Calculated properties

zirconium tantalum nitride Zr3TaN2 (Cmcm), (010) surface plane, 11.0 Å film | hybrid DFT (HSE06) | WF: 3.60 eV
intermetallic CrIr (P4/mmm), (101) surface plane, 8.6 Å film | DFT (r2SCAN) (remark: doubtful: the cells may be in different spin or electronic states, so their differences needn't come from the stated change) | WF: 5.13 eV
Mn2FeGa (F-43m), (110) surface, 4.0 Å film | BEEF-vdW | WF: 4.64 eV
intermetallic CaMgGa2Al, film with its surfaces parallel to the (100) planes, about 11 Å thick | DFT (r2SCAN) | WF: 3.97 eV
intermetallic CaAuBi2 (I4/mmm), (100) surface plane, 11.7 Å film | DFT-PBEsol | WF: 3.92 eV
Hf5NbIn2 (I4/mmm), (100) surface, 8.7 Å film | DFT-PBEsol | WF: 4.11 eV
intermetallic Rh8Ni (I4/mmm), (110) surface plane, 16.9 Å film | HSE03 | WF: 5.16 eV
MgLa2Al (P4/mmm), (110) surface, 10.7 Å film | TASK (remark: doubtful: the cells may differ in a second way, such as a distortion that only some of them made, so their differences needn't come from the stated change) | WF: 2.57 eV
intermetallic Pt7Ag4 (C2/m), (100) surface plane, 8.9 Å film | DFT-PBEsol | WF: 4.86 eV
CaCoGa4 (Pmma), (001) surface, 6.8 Å film | SG4 | WF: 3.08 eV
intermetallic MgIrZn2 (I4/mmm), (100) surface plane, 7.6 Å film | DFT (LDA) | WF: 3.84 eV
BaPdP (I41md), (110) surface, 12.4 Å film | SCAN+rVV10 | WF: 3.12 eV
NbWMo2 (F-43m), (110) surface, 4.5 Å film | HISS | WF: 4.44 eV
Pt3Ni5 (R3m), (11-20) surface, 6.6 Å film | DFT-PBEsol | WF: 4.93 eV
intermetallic TaCo4Ga3 (I4/mmm), (100) surface plane, 10.2 Å film | r2SCAN+rVV10 | WF: 4.74 eV
Sc5PSe4 (I4/m), (100) surface plane, 4.3 Å film | hybrid DFT (HSE06) | WF: 2.95 eV
iron tin germanide Fe3SnGe, film with its surfaces parallel to the (10-11) planes, about 8 Å thick (on the ordered crystal's own axes) | BLYP | WF: 4.01 eV
PdAu4Ag4 (I4/mmm), (100) surface, 8.6 Å film | DFT-PBEsol | WF: 4.75 eV
Fe2Co3Ni2 (C2/m), (100) surface, 11.5 Å film | DFT-PBEsol | WF: 4.28 eV
intermetallic Sc3Pd2Ni (P-3m1), (10-10) surface plane, 11.8 Å film | r2SCAN+rVV10 | WF: 3.41 eV
BaSr3Zn2 (P4mm), (110) surface, 8.3 Å film | hybrid DFT (HSE06) | WF: 2.69 eV
PdNiSn4 (P21/c), (010) surface, 7.0 Å film | hybrid DFT (HSE06) (remark: doubtful: the cells may differ in a second way, such as a distortion that only some of them made, so their differences needn't come from the stated change) | WF: 4.26 eV
intermetallic YNiZn3 (P2_1/m), (010) surface plane, 8.0 Å film | DFT (LDA) | WF: 3.96 eV
vanadium molybdenum telluride V2MoTe6 (C2/m), 2D slab, 1 layer | optB88-vdW | WF: 4.89 eV
intermetallic Zr4TiIn3 (I4/mmm), (100) surface plane, 4.3 Å film | DFT (r2SCAN) | WF: 3.79 eV
Y3GeC (Cmcm), (100) surface, 3.7 Å film | DFT (r2SCAN) (remark: doubtful: the cells may differ in a second way, such as a distortion that only some of them made, so their differences needn't come from the stated change) | WF: 2.66 eV
intermetallic Ba5AgZn4 (P4/mmm), (101) surface plane, 11.8 Å film | optB88-vdW | WF: 1.31 eV
intermetallic InSnBi (F-43m), (110) surface plane, 10.3 Å film | DFT (LDA) | WF: 4.17 eV
intermetallic RuPtNi2Al2 (P4mm), (110) surface plane, 5.9 Å film | DFT (r2SCAN) | WF: 4.95 eV
La3Y2, (10-11) film, about 9 Å thick ({733} on the underlying cubic axes) | DFT (r2SCAN) | WF: 3.08 eV
intermetallic Y3IrAg2 (P-3m1), (10-10) surface plane, 12.8 Å film | DFT (r2SCAN) | WF: 3.30 eV
intermetallic Mn3Ga2Al2 (C2/m), (100) surface plane, 12.1 Å film | DFT (r2SCAN) | WF: 4.58 eV